Simulation summary

1. pre-reaction complex for Ru(C<sub>6</sub>H<sub>6</sub>) + Si(NH<sub>2</sub>)<sub>4</sub> → RuH(NHSi(NH<sub>2</sub>)<sub>3</sub>)(C<sub>6</sub>H<sub>6</sub>) in the gas phase, triplet; second reactant: a molecular model of an amino group; surface modeled: silicon nitride: ωB97X-D3(BJ) H-N distance (bond that the reaction breaks) 1.01 Å, H-N Mayer bond order (bond that the reaction breaks) 0.93, Ru-H distance (bond that the reaction forms) 2.70 Å, Ru-H Mayer bond order (bond that the reaction forms) 0.00, Ru-N distance (bond that the reaction forms) 2.24 Å, Ru-N Mayer bond order (bond that the reaction forms) 0.35
2. transition state of the gas-phase reaction MoO2Br2 + Si(NH2)(OSiH3)3 → MoO(NHSi(OSiH3)3)(OH)Br2, singlet path; second reactant: a molecular model of an amino group on oxide; surface modeled: silicon oxynitride: ωB97X-D3(BJ) (remark: another of the model's groups binds in the highest saddle, which may lie too low) H-N distance (breaking bond) 1.42 Å, H-N Mayer bond order (breaking bond) 0.26, Mo-N distance (forming bond) 2.19 Å, Mo-N Mayer bond order (forming bond) 0.69, H-O distance (forming bond) 1.12 Å, H-O Mayer bond order (forming bond) 0.61
3. product complex of the gas-phase protolysis Al(N(CH3)2)3 + HI → Al(N(CH3)2)2I + HN(CH3)2, spin singlet: ωB97X-D3(BJ) H-N distance (bond that the reaction forms) 1.02 Å, H-N Mayer bond order (bond that the reaction forms) 0.93
4. the transition state of the gas-phase reaction Ru(cymene) + Si(NH2)4 → RuH(NHSi(NH2)3)(cymene), singlet path; second reactant: a molecular model of an amino group; surface modeled: silicon nitride; cymene: p-cymene: ωB97X-D3(BJ) (remark: another of the model's groups binds in the highest saddle, which may lie too low) H-N distance (breaking bond) 1.31 Å, H-N Mayer bond order (breaking bond) 0.37, Ru-H distance (forming bond) 1.67 Å, Ru-H Mayer bond order (forming bond) 0.59, Ru-N distance (forming bond) 2.19 Å, Ru-N Mayer bond order (forming bond) 0.39